Simulation summary

1. CdF2, atomically thin sheet, +3.2% uniaxial strain along a shortest lattice vector: HSEsol computed band gap 5.76 eV
2. Pb2HfTiO6 (space group Pmm2, orthorhombic), +1% biaxial strain in the (001) plane: PET-MAD-S 1.6 (machine-learned potential) volume 13.7 Å³ per atom
3. Mn2PBr (space group P3m1): DFT-PBEsol (remark: doubtful) density of states within about 0.2 eV of the Fermi level 0.508 states/eV per atom, spin polarisation near the Fermi level -47.47 %
4. SiS2 (space group P6_3/mmc, hexagonal): LDA (VWN) density of states within about 0.2 eV of the Fermi level 0.169 states/eV per atom
5. chalcopyrite CuGaSe2 (space group I-42d, tetragonal), +1% uniaxial strain along [001], other dimensions held: DFT-PBEsol lowest optical phonon at the zone centre (negative if imaginary) 64.62 cm⁻¹
6. Mg2Pt (space group P6222), -2% biaxial strain in the (10-10) plane: PET-OMat-S (machine-learned potential) energy relative to the unstrained cell 7.460 meV/atom, mean in-plane stress, positive in tension -3.201 GPa
7. AlB3N4 (space group Pm, monoclinic), +1.8% shear strain between [100] and [010]: DFT (LDA) hole mass (harmonic mean over directions) 0.969 m_e
8. GaAl4P5 (space group R3m): PET-OMat-S+D3(BJ) (machine-learned potential) formation energy -0.54 eV per atom